DFT results

[harmonic transition-state theory on r2SCAN+rVV10//rev-vdW-DF2] decomposition of surface-bound SiH4 to surface-bound SiH3 and H on Rh(111) with 11.9 coadsorbed F atoms per nm², simulation cell of 1.01 nm² in the surface plane (remark: the same calculation in rev-vdW-DF2 missed its lab check on clean surfaces' barriers; an adsorbed state may be short-lived; the slab's lower magnetic state isn't used): log10(k_rev/s⁻¹) at 300 °C, per site at unit coverages = 13.1
[harmonic transition-state theory on optB88-vdW//rev-vdW-DF2] dissociation of adsorbed CH3CH2I into adsorbed CH3CHI and H on CO-precovered Ir(111) (7.8 CO per nm²), simulation cell of 1.03 nm² in the surface plane (remark: the same calculation in rev-vdW-DF2 missed its lab check on clean surfaces' barriers; the layer rearranges into a higher form than its reference, and a lower one may exist; an adsorbed state may be short-lived; the barrier may be too high, as the path starts above the reactants' lowest state): log10(k_rev/s⁻¹) at 300 °C, per site at unit coverages = 4.3
[harmonic transition-state theory on r2SCAN+rVV10//rev-vdW-DF2] HCOOH* to HCO* + OH* conversion on a chd-precovered Ru(0001) surface (1.9 chd per nm²), 1.59 nm² cell, chd: 1,3-cyclohexadiene (remark: the same calculation in rev-vdW-DF2 missed its lab check on clean surfaces' barriers; an adsorbed state may be short-lived): log10(k_rev/s⁻¹) at 300 °C, per site at unit coverages = 3.6
[harmonic transition-state theory on RPBE//rev-vdW-DF2] CH3CH2I* → C2H5* + I* on EtCp-precovered Mo(110) (2.3 EtCp/nm²), simulation cell of 1.75 nm² in the surface plane (remark: the barrier may be too high, as the path starts above the reactants' lowest state; the barrier may be too low, as DFT didn't follow the whole path): log10(k_rev/s⁻¹) at 300 °C, per site at unit coverages = 0.0
[harmonic transition-state theory on RPBE//rev-vdW-DF2] the reaction AlCpI* → AlI* + (Cp)* on Al-terminated NiAl(100) (remark: the barrier may be far too high, as the path may not begin at the reactant's lowest pose; further bonds break past the saddle): log10(k_rev/s⁻¹) at 300 °C, per site at unit coverages = -1.7
[harmonic transition-state theory on RPBE//rev-vdW-DF2] Cl elimination from adsorbed SiHCl3 to adsorbed SiHCl2 on Si-terminated IrSi(011) (lattice axes b < a < c) carrying 7.6 preadsorbed Si/nm², simulation cell of 1.57 nm² in the surface plane (remark: the surface itself rearranges; a pose with a barely broken bond is lower; an adsorbed state may be short-lived; the saddle is mainly another motion than the bond's breaking): log10(k_rev/s⁻¹) at 300 °C, per site at unit coverages = 0.5
[harmonic transition-state theory on optB88-vdW//rev-vdW-DF2] reaction Si3H8* → SiH3SiH2* + SiH3* on Ni/Si-terminated NiSi(111) precovered with 1.9 Me-amd per nm², 1.54 nm² cell, Me-amd: N,N'-dimethylacetamidinate (remark: the same calculation in rev-vdW-DF2 missed its lab check on clean surfaces' barriers; the layer rearranges into a higher form than its reference, and a lower one may exist; the search may have missed a lower arrangement of the layer; the barrier may be far too high, as the top wasn't joined to the reactant; no saddle, as the path falls straight to the products): log10(k_rev/s⁻¹) at 300 °C, per site at unit coverages = -3.3, log10(s_r) at 300 °C, with s_r the reactive sticking coefficient without blocking by the layer = -4.4